First-principles data

We ran r²SCAN on Zn2Au6Ge [C2/m] and found that its plasma frequency is 6.36 eV, its rms Fermi velocity is 9.88 ×10⁵ m/s, its resistivity times mean free path is 12.6 ×10⁻¹⁶ Ω m², its lowest plasma frequency is 5.90 eV, its highest plasma frequency is 6.77 eV and its resistivity times mean free path along best axis is 11.9 ×10⁻¹⁶ Ω m².
When Ca2Sc2CBi2 [I4/mmm] is calculated with r²SCAN, the plasma frequency is 0.78 eV, the rms Fermi velocity is 4.70 ×10⁵ m/s, the resistivity times mean free path is 412 ×10⁻¹⁶ Ω m², the lowest plasma frequency is 0.54 eV, the highest plasma frequency is 0.87 eV and the resistivity times mean free path along best axis is 326 ×10⁻¹⁶ Ω m².
When Nb2AuIn [I4/mmm] is calculated with r²SCAN, the plasma frequency is 4.81 eV, the rms Fermi velocity is 4.72 ×10⁵ m/s, the resistivity times mean free path is 11.5 ×10⁻¹⁶ Ω m², the lowest plasma frequency is 4.08 eV, the highest plasma frequency is 5.13 eV and the resistivity times mean free path along best axis is 9.67 ×10⁻¹⁶ Ω m².
When In4Ag4Mg5 [I4/m] is calculated with r²SCAN, the plasma frequency is 6.02 eV, the rms Fermi velocity is 9.73 ×10⁵ m/s, the resistivity times mean free path is 13.9 ×10⁻¹⁶ Ω m², the lowest plasma frequency is 5.57 eV, the highest plasma frequency is 6.84 eV and the resistivity times mean free path along best axis is 11.3 ×10⁻¹⁶ Ω m².
We ran r2SCAN+rVV10 on SnSbSe3 [R3m] and found that its plasma frequency is 3.05 eV, its rms Fermi velocity is 4.05 ×10⁵ m/s, its resistivity times mean free path is 22.1 ×10⁻¹⁶ Ω m², its lowest plasma frequency is 2.97 eV, its highest plasma frequency is 3.09 eV and its resistivity times mean free path along best axis is 21.3 ×10⁻¹⁶ Ω m².
When ZnAg2Pt5 [I4/mmm] is calculated with r²SCAN, the plasma frequency is 4.15 eV, the rms Fermi velocity is 3.66 ×10⁵ m/s, the resistivity times mean free path is 13.5 ×10⁻¹⁶ Ω m², the lowest plasma frequency is 3.13 eV, the highest plasma frequency is 4.58 eV and the resistivity times mean free path along best axis is 10.5 ×10⁻¹⁶ Ω m².
We ran r²SCAN on InHfY [P4/nmm] and found that its plasma frequency is 2.82 eV, its rms Fermi velocity is 3.73 ×10⁵ m/s, its resistivity times mean free path is 23.9 ×10⁻¹⁶ Ω m², its lowest plasma frequency is 1.02 eV, its highest plasma frequency is 3.37 eV and its resistivity times mean free path along best axis is 16.7 ×10⁻¹⁶ Ω m².
When Sn3Ni2Sc2 [Cmcm] is calculated with r²SCAN, the plasma frequency is 2.88 eV, the rms Fermi velocity is 3.44 ×10⁵ m/s, the resistivity times mean free path is 22.0 ×10⁻¹⁶ Ω m², the lowest plasma frequency is 2.65 eV, the highest plasma frequency is 3.20 eV and the resistivity times mean free path along best axis is 18.7 ×10⁻¹⁶ Ω m².